DFT results

[HSE06] InGa₂Al₃P₆ in P3m1, No. 156, neutral Al on the In site, 48-atom supercell, elemental reference states (remark: doubtful: it includes the strain energy of another functional's geometry): formation energy = -1.07 eV
[DD-r2SCANH] Sc₃Ga₂Al₃N₈ in P3m1, No. 156, Zn-for-Ga substitution (site 2 of 2), 1/6 substitution (remark: doubtful: the run may have ended in a false, metastable or unconverged electronic or spin state): theoretical widest gap near the Fermi level = 3.280 eV, theoretical gap between filled and empty levels = 0.000 eV, largest spin moment on one atom = 0.263 μB
[PBEsol] PdAu₃In₂(1 0 0) surface in C2/m, No. 12, d_slab = 11.9 Å: density of states within about 0.2 eV of the Fermi level = 0.329 states/eV per atom
[HSE12] Mn5Si3-type Zr₅Si₃ in P6₃/mcm, No. 193, Ta-for-Zr substitution (8-fold site), 1/20 substitution: density of states within about 0.4 eV of the Fermi level = 0.336 states/eV per atom
[PBEsol] GaAl₂Se₃ in C2/m, No. 12 (remark: doubtful: it includes the strain energy of another functional's geometry): formation energy = -0.63 eV/atom
[r2SCAN] La₂RuCo₃(101̄0) surface in P6₃/mmc, No. 194, d_slab = 8.9 Å: net magnetic moment = 0.83 μB/atom
[PBEsol] Au3GeSb in P-1: volume = 21.0 Å³/atom
[PBEsol] W5S7Se3, N substituting for S (site 3 of 7) in a sheet, 1 in 14 (remark: doubtful): work function = 5.16 eV
[r2SCAN] Au₃Cu₂Zn₃ in P6̄2m, No. 189: density of states within about 0.2 eV of the Fermi level = 0.267 states/eV per atom
[PBEsol+D3(BJ)] PbGeO₄ in Pnc2, No. 30: volume = 11.2 Å³/atom
[r2SCAN] Sr3ZnIn in Cmcm, (001) surface, 11.3 Å film: density of states within about 0.2 eV of the Fermi level = 0.567 states/eV per atom
[LDA] Pd₁₂Au₃Bi in P4/mmm, No. 123: density of states within about 0.4 eV of the Fermi level = 1.128 states/eV per atom
[r2SCAN] LiCrSe2 in R-3m, (11-20) surface, 14.6 Å film: ionization energy = 5.08 eV
[PBEsol] TiSi₃TaC₅ in P3m1, No. 156: density of states within about 0.4 eV of the Fermi level = 0.201 states/eV per atom
[PBEsol] LiOsF₆ in R3̄, No. 148: net magnetic moment = 0.38 μB/atom
[PBEsol] Au₃Ag₂Zn₂(0 0 1) surface in C2/m, No. 12, d_slab = 6.3 Å (remark: doubtful): density of states within about 0.2 eV of the Fermi level = 0.375 states/eV per atom
[LDA] ZnSiO₃ in Pnma, No. 62 (remark: doubtful: it includes the strain energy of another functional's geometry): formation energy = -2.41 eV/atom; vs measured: ZnSiO3 (phase not stated): formation enthalpy = -1260 kJ/mol (298 K)
[optB88-vdW] SrCaNb₂O₆ in I4̄2m, No. 121: density of states within about 0.4 eV of the Fermi level = 0.286 states/eV per atom
[rev-vdW-DF2] CsRhSe₂ in P3̄m1, No. 164: mean electron effective mass = 0.38 m_e
[HSE06] La₂Pd₂Sn in P4/mbm, No. 127: density of states within about 0.2 eV of the Fermi level = 0.510 states/eV per atom
[HSE06] RbSmC₂O₆ in C2/c, No. 15: net magnetic moment = 0.50 μB/atom
[HISS] Pd3Ge in Pnma: theoretical band gap = 0.00 eV
[HISS] MgNbRuAl(1 1 0) surface in F4̄3m, No. 216, d_slab = 17.7 Å: work function = 4.26 eV
[r2SCAN+rVV10] Rh2Cu in P-3m1, Zn substituting for Cu, 1 in 9: substitution energy = -0.78 eV
[M06-SX] TaVAl₆ in P4/mmm, No. 123, Ge-for-Al substitution (next to 8 Al and 4 V), doped with 16.7% germanium: density of states within about 0.4 eV of the Fermi level = 0.241 states/eV per atom
[HSE12s] MgInAl(1 0 0) surface in P4/nmm, No. 129, d_slab = 9.3 Å (remark: doubtful: it includes the strain energy of another functional's geometry): surface energy = 0.59 J/m2
[r2SCAN+D3(BJ)] Hf₂TaSe₆ in R3̄, No. 148, two-dimensional crystal, 4 ML: cleavage energy = 0.41 J/m2
[r2SCAN] HgMgSe2 in I-42d: bulk modulus = 49 GPa
[HSE06] MgCN2 in R-3m, Pb substituting for Mg, 25% Pb: theoretical widest gap near the Fermi level = 3.257 eV, theoretical gap between filled and empty levels = 3.257 eV
[r2SCAN] ZrTiVN₃ in P3m1, No. 156: density of states within about 0.4 eV of the Fermi level = 0.541 states/eV per atom
[r2SCAN] Ti₂WAl in P4/mmm, No. 123, Zn-for-Al substitution, 1/8 substitution: density of states within about 0.4 eV of the Fermi level = 0.637 states/eV per atom
[WC] Ba₂CaWO₆(0 1 0) surface in C2/m, No. 12, d_slab = 8.8 Å: electron affinity = 2.50 eV